DFT results

[r2SCAN+rVV10] trigonal Nb3Cl8 (triniobium octachloride) (P-3m1, no. 164): electron density-of-states effective mass = 9.7 m₀, conduction band effective density of states N_c at 300 K = 7.5e+20 cm^-3, energy distance to the next-lowest conduction band with the same spin orientation = 0.28 eV, hole effective mass m_h* = 5.1 m₀, hole density-of-states effective mass = 3.9 m₀, effective density of states at the valence band edge at 300 K = 1.9e+20 cm^-3
[r2SCAN] orthorhombic Cu3Al (Pnma, no. 62): average net Bader charge per Cu atom = -0.49 e, average net Bader charge per Al atom = 1.48 e
[r2SCAN+rVV10] C12H11N3OS (P-1): m_h* (28° from a) = 3.7 m₀, effective mass of holes in a direction inclined at 9° to [01−1] = 6.7 m₀, effective mass of holes in a direction inclined at 10° to [1−1−1] = 12 m₀
[r2SCAN with spin–orbit coupling] triclinic KGaTe3 (P1, no. 1): valence-band spin splitting Δ_v = 83 meV, conduction band spin-splitting energy = 110 meV
[HSE06] monoclinic MnVO4 (Cm, no. 8): computed direct gap E_g^dir = 2.21 eV
[r2SCAN] tetragonal CuIn4 (I4/mmm, no. 139): maximum ρλ over the transport axes = 14.6 ×10⁻¹⁶ Ω m²
[r2SCAN] Hf2GaAl (Amm2): bare Drude plasma energy = 5.10 eV, smallest eigenvalue of the unscreened plasma frequency tensor = 3.82 eV, energy of the lowest-lying plasmon = 17.09 eV, solar absorptance at zero transmittance = 47 %, T_vis of a 10 nm film = 30 %, spectral width of the hyperbolic regime = 0.00 eV
[r2SCAN] Tb3Co2Ge4 (C2/m): average QTAIM atomic volume of Tb = 17.2 Å^3, average QTAIM atomic volume of Co = 14.6 Å^3, average QTAIM atomic volume of Ge = 22.2 Å^3
[r2SCAN] tetragonal Sr2CaMg5 (I4/mmm, no. 139): spectral width of the hyperbolic regime = 0.00 eV, mean interband ε″ (800–2500 nm) = 28
[r2SCAN+U] orthorhombic Bi2NiSbO8 (Cmmm, no. 65): maximum ρλ over the transport axes = 109 ×10⁻¹⁶ Ω m²
[r2SCAN+U] monoclinic Ag5Fe2F12 (C2/m, no. 12): electron density-of-states effective mass = 7.2 m₀, conduction band effective density of states N_c at 300 K = 4.8e+20 cm^-3, energy distance to the next-lowest conduction band with the same spin orientation = 0.35 eV, hole effective mass m_h* = 6.7 m₀, hole density-of-states effective mass = 6.7 m₀, effective density of states at the valence band edge at 300 K = 4.4e+20 cm^-3
[r2SCAN+U] Ra2PuSnO6 (Fm-3m): absolute local spin moment on Pu including SOC = 3.37 Bohr magnetons, net spin moment with SOC = 3.84 μB per formula unit
[r2SCAN] Au6AlBi (P4/mmm): color coordinate L* = 87, a* coordinate in CIELAB color space = 1, b* coordinate in CIELAB colour space = 6, chroma C* = 6
[r2SCAN] orthorhombic NbMo3B4 (Amm2, no. 38): electric field gradient V_zz at Nb = -0.83 ×10²¹ V/m², (V_xx − V_yy)/V_zz at the Nb site = 0.94, size of the Nb NMR quadrupolar coupling C_Q = 6.44 MHz, highest ν_NQR(Nb) = 0.991 MHz
[r2SCAN] Zr4AuGaC2 (P-6m2): 4p-projected electron count per Ga site in the occupied bands = 2.2, barycentre of the filled part of the Ga 4p band referenced to the Fermi energy = -1.82 eV, 2p-projected electron count per C site in the occupied bands = 3.3, barycentre of the filled part of the C 2p band referenced to the Fermi energy = -3.16 eV
[r2SCAN+rVV10] monoclinic CoSnSe3 (P2_1/m, no. 11): 3d-projected electron count per Co site in the occupied bands = 7.7, barycentre of the filled part of the Co 3d band referenced to the Fermi energy = -1.71 eV, 5s-projected electron count per Sn site in the occupied bands = 1.6, barycentre of the filled part of the Sn 5s band referenced to the Fermi energy = -6.76 eV, 5p-projected electron count per Sn site in the occupied bands = 2.0, 4p-projected electron count per Se site in the occupied bands = 4.4